Calculated properties

At the r2SCAN+rVV10 level, the reaction SiMe3(NHSiMe3) → Si2C5H16N* + CH3* (SiMe3(NHSiMe3) = hexamethyldisilazane) on pristine W(110) (1.13 nm² surface unit cell) (remark: this method missed its lab check on barriers) shows an activation energy from the adsorbed state of 0.47 eV and an energy of the transition state with respect to the separated reactants of -0.56 eV.
According to harmonic transition-state theory on rev-vdW-DF2, the reaction of adsorbed Al(CH3)3 with adsorbed RhF6 to form adsorbed Al(CH3)3F and RhF5 on Rh(111) (remark: this method missed its lab check on barriers; a bond is so stretched that an adsorbate may be little more than its pieces; a pose with a barely broken bond is lower; only an estimate, as no saddle converged; further bonds break past the saddle) has a log10(k_rev/s⁻¹) at 300 °C, per site at unit coverages of 0.7.
At the LAK on r2SCAN geometries level, an In atom (neighbours O at 2.05, 2.09, 2.11, 2.18 and 2.23 Å; nearest metal In at 3.26 Å; 2.74 Å from the defect) at an O vacancy (charge +1; the missing O was bonded to 3 In and 1 Zn; nearest metals In at 1.7 Å, Zn at 2.4 Å, In at 2.7 Å, In at 2.9 Å and In at 2.9 Å) in amorphous oxide of In and Zn in the atomic ratio 5:1 (remark: not checked against measurements; a learned potential made the glass; it may ionize in a larger cell; the isotropic part lacks core polarization; this form is never the stable one in HSE06) shows a Fermi contact term for ¹¹⁵In of 224 MHz, a smallest-magnitude principal value of the ¹¹⁵In hyperfine tensor of 213 MHz, a ¹¹⁵In HFCC (intermediate-magnitude principal component) of 215 MHz and a largest-magnitude eigenvalue of the In-115 hyperfine matrix of 244 MHz.
According to DD-PBE0 on HSE06 geometries, a defect pair of the F interstitial and a Mg-on-Si substitution in alpha-quartz silicon dioxide (#154) (charge -2, spin 1/2, about C1 symmetry, nucleus: O with 1 Si at 1.67 Å and 1 Mg at 2.19 Å, part of the defect and with the most spin) has a ¹⁷O hyperfine coupling (Axx + Ayy + Azz)/3 of -55.9 MHz, an axial component of the ¹⁷O hyperfine tensor, (A∥ − A_iso)/2 of -137 MHz, a nuclear quadrupole coupling constant of ¹⁷O of -14.2 MHz and a site spin magnetisation (Voronoi-cell integration) of 0.887 electrons.
According to r2SCAN-D4/SMD//B3LYP-D4, the wet-etch step in which aqueous OH⁻ breaks the Si-O bond of the SiO2 cluster model Si(OH)2F-OSi(OH)3 (microsolvated by 2 extra waters, 1 mol/L etchant, associative route) (remark: this method missed its lab check) has a G_rel of the reactant complex (RC) at 25 °C, with the infinitely separated reactants set to zero of -52.8 kJ mol⁻¹, a Gibbs free energy of the first transition state (Si-O bond formation and H transfer) relative to the separated reactants at 25 °C of -18.0 kJ mol⁻¹, a Gibbs free energy change for forming the intermediate adduct from the separated reactants at 25 °C of -51.8 kJ mol⁻¹, a ΔG‡(TS2) with respect to the separated reactants for Si–O bond scission at 25 °C of -15.0 kJ mol⁻¹ and a G(product complex) − G(separated reactants) at 25 °C of -40.9 kJ mol⁻¹.
According to B3LYP-D4/C-PCM, the second transition state in the aqueous cleavage of the Si-O bond of Si(OH)2(O⁻)-OSiH3 (a cluster model of SiO2 in an alkali) by F⁻ (3 further explicit waters, etchant at 1 mol/L, associative path; at this point: Si-O breaks) (remark: continuum solvation is poor at so high a charge) has a Si-O bond distance (bond to the leaving group) of 2.218 Å and a magnitude of the imaginary vibrational frequency of 203 cm^-1.
At the HSE06 (partly with r2SCAN force constants) + T-matrix and Boltzmann transport level, the Al interstitial in bixbyite indium sesquioxide (#206) (N_defect = 1e20 cm^-3, charge state +3, free-carrier scattering omitted) (remark: the same calculation in r2SCAN missed its lab check on dopants that give free carriers; the defect's scattering is probably a little low) shows a lattice thermal conductivity κL at room temperature for a boundary mean free path of 20 nm of 2.95 W m-1 K-1, a lattice thermal conductivity κL at room temperature for a boundary mean free path of 100 nm of 4.21 W m-1 K-1 and a lattice thermal conductivity κL at room temperature for a boundary mean free path of 1000 nm of 6.52 W m-1 K-1.
According to DFT-PBEsol, the band of the Si-H stretch of SiH bonded to three Si (one mode per cell) at the reacting site after the step SiH4(g) → SiH3* + H* (at neighbouring atoms of two dimers in one row (bare Si and bare Ge)) on clean, 2×1-reconstructed (001) face of silicon (2.4 nm² supercell) (remark: the product may have lower forms) has a d_avg of the bonds involved in the stretching mode of 1.509 Å.
According to harmonic transition-state theory on RPBE//rev-vdW-DF2, the reaction Mo(CH2CHCH2)Cp(CO)2* → Mo(cyclo[CCHCHCHCH])(CH2CHCH2)(CO)2* + H* on Mo(110) precovered with 11.4 H per nm² (1.75 nm² surface supercell) (remark: may be too fast, as any rise to the separated fragments isn't counted) has a log10(sr) at 300 °C, with sr the reactive sticking coefficient without blocking by the layer of -21.3.
According to r2SCAN on HSE06 geometries, a vacancy on the O sublattice in rutile (titania) (charge +1, spin 1/2, about Cs symmetry, nucleus: Ti with 6 O at 1.91 to 1.99 Å, 3.51 Å from the atom with the most spin) (remark: the defect's images may have set the spin's place; its structure isn't quite that of the measured centre) has a site spin magnetisation (Voronoi-cell integration) of 0.029 electrons.
At the DFT-r2SCAN level, polar orthorhombic (Pca21) ZrO2 with Gd on 6.25% of the cation sites and compensating vacancies on 1.56% of the O sites (clamped to the polar phase's (001) plane at +3% biaxial strain, in its own lowest orientation, one quasi-random Zr30Gd2O63 cell) (remark: not checked against measurements) shows a film energy relative to the polar orthorhombic phase (Pca2_1) film of -23.4 meV per formula unit.
At the PBEsol ΔSCF on r2SCAN+rVV10 geometries level, a Si atom (in C6H19N2Si, which has no bond to the surface; bonded to 2 N and 2 C) of reacted SiMe2(NMe2)2 (turned into C6H19N2Si (with H from the slab, with no bond to the surface)) on TiN(111), with a full layer of O in the places of the next N, and H on one O in three (coverage 1.08 per nm²) (remark: not checked against measurements; an idealized termination; other products may be lower; the hole is probably overscreened in this small cell; a charge-transfer final state, so the main line may lie higher) shows a core-level Si 2p3/2 binding-energy shift (relative to Si bonded to 2 N and 2 C in gaseous SiMe2(NMe2)2, after adding the adsorbate-free surface's work function) of 0.79 eV.
At the rev-vdW-DF2 level, CF2* dissociation to CF* + F* at the (0001) surface of ruthenium (remark: not checked against measurements) shows a reaction energy with each species adsorbed separately of -1.30 eV.
According to ωB97M-V/SMD//B3LYP-D4, the aqueous cleavage of the Si-O bond of SiF2-O in the ring SiF2O(SiH2O)3 (a cluster model of SiO2) by HF with H3O⁺ (associative route in 1 M pre-associated etchant with 3 extra explicit solvent waters) (remark: this method missed its lab check) has a Gibbs energy of activation at 25 °C taken as the largest increase from the reactants or any preceding minimum of 53.0 kJ mol⁻¹ and a log10 of the Eyring rate constant per bond (s⁻¹) at 25 °C and 1 M preassociated etchant of 3.5.
According to r2SCAN + Boltzmann transport, CsCl-type IrAl(110) roughened by a half-monolayer strip of its own atoms between two straight steps (steps about 12.7 Å apart, 76 Å² surface cell) (remark: this method missed its lab check on pure metals) has a fraction of drift momentum lost in surface scattering, 1 - p (0 if specular) of 0.436, a (ρ_film − ρ0)·t/2 for a thick film with two identical surfaces, averaged over current directions of 18.95 μΩ cm nm, a surface-scattering resistivity × thickness per surface of a thick film, for transport along the steps in the [001] direction of 11.30 μΩ cm nm and a single-surface contribution to Δρ·d in a thick film with [1-10] current transverse to the steps of 26.44 μΩ cm nm.
At the r2SCAN + a Boltzmann size-effect model level, D022 titanium trialuminide (#139) ((111)-oriented D0_22 single crystal, current in the (111) plane at 90° to [1-10], completely diffuse boundary scattering at the surfaces) (remark: not checked against measurements; its bulk resistivity comes from a calculation that missed its lab check) shows a thin-film resistivity at 295 K and 5 nm thickness of 23.8 μΩ cm, a thin-film resistivity at 295 K and 10 nm thickness of 17.2 μΩ cm and a thin-film resistivity at 295 K and 20 nm thickness of 13.6 μΩ cm.